DFT results

## α-cristobalite SiO2(101) with 4.9 single silanols per nm², Mn atom (in C7H9Mn; bonded to 5 C, and to 2 O of the surface) of the adsorbed product of the step O-H* + Mn(EtCp)2 → O-Mn(EtCp)* + EtCpH, coverage 0.61 per nm²
r2SCAN ΔSCF on r2SCAN+rVV10 geometries results
remark: not checked against measurements; the free molecule's spin state is unsure; the product may have lower forms; about the mean of a spin-split line; less sure for a transition metal in a compound
initial-state part of the Mn 2p3/2 shift (relative to Mn bonded to 8 C in gaseous Mn(MeCp)(CO)3): -0.94 eV